First-principles data

| formula | symmetry | system | method | remark | result |
|---|---|---|---|---|---|
| wurtzite gallium nitride | - | Ni_i defect, isotropic average, +2 charge state, 2 unpaired spins, electron-phonon scattering not included | HSE06 (partly with r²SCAN force constants) + T-matrix and Boltzmann transport | the same calculation in r2SCAN missed its lab check on dopants that give free carriers; the defect's scattering is probably a little low; leaves out scattering by the defect's spin or reorientation | threshold defect concentration (10% decrease in lattice thermal conductivity κ_lat, 300 K) 6.7e+18 cm⁻³; threshold defect concentration (50% decrease in lattice thermal conductivity κ_lat, 300 K) 1.1e+20 cm⁻³ |
| zinc-blende boron phosphide | F-43m, cubic | As_B defect, charge state q = 0 | r²SCAN + T-matrix and Boltzmann transport | this method missed its lab check; rough, as its electronic state depends on the k-points | threshold defect concentration (10% decrease in lattice thermal conductivity κ_lat, 300 K) 1.2e+18 cm⁻³; threshold defect concentration (50% decrease in lattice thermal conductivity κ_lat, 300 K) 2.6e+19 cm⁻³ |
| rhombohedral indium gallium zinc oxide (ZnInGaO4) | R3m, rhombohedral | N_O defect, direction-averaged, ordered crystal model, O site in a 3 Ga/1 Zn coordination shell, defect charge q = -1, phonon-electron scattering omitted | PBEsol (partly with r²SCAN force constants) + T-matrix and Boltzmann transport | the same calculation in r2SCAN missed its lab check on dopants that give free carriers; the defect's scattering is probably a little low; the real, disordered material conducts heat much less well | threshold defect concentration (10% decrease in lattice thermal conductivity κ_lat, 300 K) 3.4e+20 cm⁻³ |
| β-gallium oxide | C2/m, monoclinic | V_O, 4-fold coordinated O site, charge state 0, isotropic average | PBEsol (partly with r²SCAN force constants) + T-matrix and Boltzmann transport | the same calculation in r2SCAN missed its lab check; a lower structure may have been missed; this charge state may not be the stable one | threshold defect concentration (10% decrease in lattice thermal conductivity κ_lat, 300 K) 4.4e+19 cm⁻³; threshold defect concentration (50% decrease in lattice thermal conductivity κ_lat, 300 K) 8.3e+20 cm⁻³ |
| sapphire (alumina) | - | Sn_Al defect, charge state +1, free-carrier scattering neglected, directionally averaged | HSE06 (partly with r²SCAN force constants) + T-matrix and Boltzmann transport | the same calculation in r2SCAN missed its lab check on dopants that give free carriers; the defect's scattering is probably a little low | threshold defect concentration (10% decrease in lattice thermal conductivity κ_lat, 300 K) 2.6e+19 cm⁻³; threshold defect concentration (50% decrease in lattice thermal conductivity κ_lat, 300 K) 4.7e+20 cm⁻³ |
| diamond (carbon) | - | Sb_C defect, electrically neutral, paramagnetic with 1 unpaired e⁻ | HSE06 (partly with r²SCAN force constants) + T-matrix and Boltzmann transport | the same calculation in r2SCAN missed its lab check; leaves out scattering by the defect's spin or reorientation; rough, as its electronic state depends on the k-points; the force constants are rough | threshold defect concentration (10% decrease in lattice thermal conductivity κ_lat, 300 K) 8.2e+17 cm⁻³; threshold defect concentration (50% decrease in lattice thermal conductivity κ_lat, 300 K) 1.3e+19 cm⁻³ |
| 3C-silicon carbide | - | Sc_C defect, q = +1, off-site relaxation to a geometry resembling Sc_i + neighboring vacancy, w/o free-carrier scattering | PBEsol (partly with r²SCAN force constants) + T-matrix and Boltzmann transport | the same calculation in r2SCAN missed its lab check on dopants that give free carriers; the defect's scattering is probably a little low; may not be converged in the phonon mesh; from a small supercell, whose images affect the defect strongly | threshold defect concentration (10% decrease in lattice thermal conductivity κ_lat, 300 K) 2.3e+18 cm⁻³; threshold defect concentration (50% decrease in lattice thermal conductivity κ_lat, 300 K) 3.8e+19 cm⁻³ |
| zinc-blende gallium arsenide | F-43m, cubic | C_Ga defect, charge state -1, free-carrier scattering neglected | r²SCAN + T-matrix and Boltzmann transport | this method missed its lab check on dopants that give free carriers; the defect's scattering is probably a little low | threshold defect concentration (10% decrease in lattice thermal conductivity κ_lat, 300 K) 8.1e+18 cm⁻³; threshold defect concentration (50% decrease in lattice thermal conductivity κ_lat, 300 K) 1e+20 cm⁻³ |
| zinc-blende aluminum arsenide | F-43m, cubic | Si_Al defect, charge state +1, free-carrier scattering neglected | r²SCAN + T-matrix and Boltzmann transport | this method missed its lab check on dopants that give free carriers; the defect's scattering is probably a little low | threshold defect concentration (10% decrease in lattice thermal conductivity κ_lat, 300 K) 2.7e+19 cm⁻³; threshold defect concentration (50% decrease in lattice thermal conductivity κ_lat, 300 K) 4.8e+20 cm⁻³ |
| B3 aluminum phosphide | - | Zn_Al defect, charge state -1, free-carrier scattering neglected | PBEsol (partly with r²SCAN force constants) + T-matrix and Boltzmann transport | the same calculation in r2SCAN missed its lab check on dopants that give free carriers; the defect's scattering is probably a little low | threshold defect concentration (10% decrease in lattice thermal conductivity κ_lat, 300 K) 7.9e+18 cm⁻³; threshold defect concentration (50% decrease in lattice thermal conductivity κ_lat, 300 K) 1.7e+20 cm⁻³ |
| zinc-blende GeSi | F-43m, cubic | W_Ge defect, chemically ordered model, uncharged defect, 2 unpaired e⁻ | PBEsol (partly with r²SCAN force constants) + T-matrix and Boltzmann transport | the same calculation in r2SCAN missed its lab check; leaves out scattering by the defect's spin or reorientation; from a small supercell, whose images affect the defect strongly; the real, disordered material conducts heat much less well | threshold defect concentration (10% decrease in lattice thermal conductivity κ_lat, 300 K) 1.3e+18 cm⁻³; threshold defect concentration (50% decrease in lattice thermal conductivity κ_lat, 300 K) 3.3e+19 cm⁻³ |
| cubic magnesium oxide (MgO) | Fm-3m, cubic | P_Mg defect, charge state +3, free-carrier scattering neglected | PBEsol (partly with r²SCAN force constants) + T-matrix and Boltzmann transport | the same calculation in r2SCAN missed its lab check on dopants that give free carriers; the defect's scattering is probably a little low | threshold defect concentration (10% decrease in lattice thermal conductivity κ_lat, 300 K) 3.2e+19 cm⁻³; threshold defect concentration (50% decrease in lattice thermal conductivity κ_lat, 300 K) 6.2e+20 cm⁻³ |